Calculated properties

r2SCAN run on Al1 C2 Li1 N4 [#60] finished: high-frequency dielectric constant ε∞ = 3.48, lowest zone-centre optical mode frequency = 78 cm^-1, highest zone-centre vibrational frequency including the LO shift = 2320 cm^-1, total hyperbolic bandwidth = 567 cm^-1, ω_min of the polar optical modes = 245 cm^-1
r2SCAN run on Cl1 In1 Te1 [#58] finished: high-frequency dielectric constant ε∞ = 5.79
r2SCAN run on CdZn4Se5 [I-4m2] finished: high-frequency dielectric constant ε∞ = 6.48, lowest zone-centre optical mode frequency = 42 cm^-1, frequency of the highest phonon mode = 241 cm^-1
r2SCAN run on Al1 Cu1 P4 [#78] finished: high-frequency dielectric constant ε∞ = 10.44, lowest zone-centre optical mode frequency = 66 cm^-1, highest zone-centre vibrational frequency including the LO shift = 483 cm^-1
r2SCAN run on RbKSe [P-62m] finished: high-frequency dielectric constant ε∞ = 3.49
r2SCAN run on Be2 K2 S4 Te1 [#66] finished: high-frequency dielectric constant ε∞ = 5.57
r2SCAN run on Ca1 Cl6 La1 Li1 [#143] finished: high-frequency dielectric constant ε∞ = 3.45
r2SCAN run on In1 P2 Se6 Y1 [#4] finished: high-frequency dielectric constant ε∞ = 7.85, lowest zone-centre optical mode frequency = 37 cm^-1, highest zone-centre vibrational frequency including the LO shift = 502 cm^-1
r2SCAN run on CoAsS [Pca21] finished: high-frequency dielectric constant ε∞ = 18.55, lowest zone-centre optical mode frequency = 161 cm^-1, highest zone-centre vibrational frequency including the LO shift = 408 cm^-1, mean infrared-active phonon frequency = 271 cm^-1
r2SCAN run on F7 Lu1 Zr1 [#4] finished: high-frequency dielectric constant ε∞ = 2.27, lowest zone-centre optical mode frequency = 29 cm^-1, highest zone-centre vibrational frequency including the LO shift = 643 cm^-1
r2SCAN run on I4 Rb1 Tl1 [#107] finished: high-frequency dielectric constant ε∞ = 5.08, lowest zone-centre optical mode frequency = 17 cm^-1, highest zone-centre vibrational frequency including the LO shift = 160 cm^-1
r2SCAN run on Mg2 P2 Se6 [#148] finished: high-frequency dielectric constant ε∞ = 6.05
r2SCAN run on Be1 Cl4 Na2 [#7] finished: high-frequency dielectric constant ε∞ = 2.41, lowest zone-centre optical mode frequency = 47 cm^-1, highest zone-centre vibrational frequency including the LO shift = 615 cm^-1
r2SCAN run on F6 Ga1 Tl3 [#225] finished: high-frequency dielectric constant ε∞ = 3.15, lowest zone-centre optical mode frequency = -87 cm^-1, highest zone-centre vibrational frequency including the LO shift = 547 cm^-1
PBEsol run on rutile TiO2 [P42/mnm] finished: high-frequency dielectric constant ε∞ = 7.88, lowest zone-centre optical mode frequency = 60 cm^-1, highest zone-centre vibrational frequency including the LO shift = 795 cm^-1, largest principal Born effective charge of Ti = 7.67 e, highest principal index of refraction = 2.97; vs experimental value: electronic permittivity 7 (rutile, single crystal, direction not clearly stated)
r2SCAN run on CaNbVO6 [P1] finished: high-frequency dielectric constant ε∞ = 4.40